Simulation summary

With DFT (r2SCAN), we obtain for the rubidium copper magnesium fluoride Rb2CuMgF6 [P4/mmm] a magnetisation of 0.086 T and a spin polarisation at Fermi level of -100 %.